formula  space group  theory  remark  enthalpy of mixing ΔH_mix from the Imm2 end members Ti₃Pt₂NiGe₃ and Zr₃Pt₂NiGe₃ [meV atom⁻¹]
ZrTi₂Pt₂NiGe₃  Cm  TM  doubtful: it includes the strain energy of another functional's geometry  13.78